Co1 Fe8 (space group I4/mmm) | r²SCAN+rVV10 | total magnetic moment per atom: 2.55 μB/atom
Cu1 Fe2 Ni9 (space group P4/mmm) | DFT (r2SCAN) | max. atomic moment: 3.14 μB | Js: 1.11 T | modulus of the electron spin polarization P(EF): 54 % | energy of the lowest non-ferromagnetic order relative to the ferromagnetic state: 13 meV per magnetic atom
M'-YTaO4 (space group P2/c), W substitutional on Ta | the study of a defect (r²SCAN, along one configuration coordinate) | FWHM of the defect emission band at 300 K: 0.65 eV | defect Huang-Rhys factor S: 10.1
(10-11) As2 Ca1 O6 surface (space group P-31m) | band alignment in G0W0 (on r²SCAN's bands) | electron affinity χ of the lowest-energy surface from G_0W_0: 3.10 eV
BiInSe3 (space group Ama2), (010) surface | band alignment in G0W0 (on r²SCAN's bands) | ionization energy (G0W0): 6.68 eV | electron affinity χ of the lowest-energy surface from G_0W_0: 4.73 eV
3R-NbSe2 (space group R3m), neutral Se-site vacancy, Se-rich | r²SCAN+rVV10 | energy of formation: 2.62 eV
NaMg4P3 (space group P4/mmm), (001) surface, against: water | r²SCAN+rVV10 (remark: the crystal distorts in a learned potential) | IE (semilocal DFT): 3.95 eV | electron affinity (semilocal DFT): 2.82 eV
(10-11) γ-MoC surface (space group P-6m2) | DFT (r2SCAN) | surface energy γ: 3.52 J/m2
Na2 Ni7 O14 (space group P-1) | r²SCANh | V/N: 11.5 A^3/atom
(110) O6 Si2 Zr1 surface (space group C2/c) | band alignment (HSE06, as a correction to r²SCAN) (remark: about 1.4 eV more on a face of like energy) | valence-band discontinuity ΔEv seen by holes from InP (HSE06 hybrid functional): 2.64 eV
NaCl-type BaPo | hybrid DFT (HSE06) | calculated minimum vertical gap between the valence and conduction bands: 2.54 eV
luzonite-type In3GaAs4 (space group P-43m), C in an interstitial position | the study of a defect (r²SCAN+rVV10, against HSE06's band edges) | mid-gap defect formation energy in the most favourable chemical-potential limit: 4.39 eV | formation energy of the interstitial with the Fermi level at midgap, referenced to the pure element: 4.39 eV
(10-11) La2 Te1 surface (space group R-3m) | r²SCAN+rVV10 (remark: perhaps lowered by a distortion) | surface energy γ: 0.69 J/m2
(112) Al1 B4 Cr1 Mn2 surface (space group Pmmm) | DFT (r2SCAN) | surface energy γ: 2.28 J/m2
Ge1 O6 Te1 Zn1 (space group P312) | r²SCAN+rVV10 | crystallographic density Dx: 6.26 g/cm³ | energy relative to competing phases: 12 meV atom⁻¹ | cohesion energy: 4.32 eV atom⁻¹
Mg1 Mo2 O4 (space group Fd-3m) | r²SCAN+U+rVV10 | formation enthalpy: -2.26 eV atom⁻¹
Al9 La3 Li2 (space group Immm) | DFT (r2SCAN) | mean formation energy of a set of vacancies: 1.37 eV
As1 Cu1 Pd1 Se2 (space group P2_1/c) | DFT (r2SCAN) | crystallographic density Dx: 6.08 g/cm³ | energy relative to competing phases: 153 meV atom⁻¹ | cohesion energy: 3.35 eV atom⁻¹ | electronic DOS g(EF): 0.07 per eV per atom
(110) Ag3 Hg2 In3 Te8 surface (space group P-4) | DFT (r2SCAN) | surface energy γ: 0.25 J/m2
Ag16Hg7RuSi8O32 (space group P1) | r²SCANh | calculated energy gap: 0.00 eV
C40 CrSi2 (space group P6_222) | DFT (r2SCAN) | total magnetic moment per atom: 0.00 μB/atom
(210) Mg3 S4 Zn1 surface (space group P-43m) | r²SCAN+rVV10 | surface energy γ: 0.98 J/m2
Zn3InGaO6 (space group R3m) | DFT (r2SCAN) | bulk modulus B0: 167 GPa
Mn1 O32 Y15 (space group Cm) | DFT (r2SCAN) (remark: the magnetic order is undecided) | total magnetic moment per atom: 0.08 μB/atom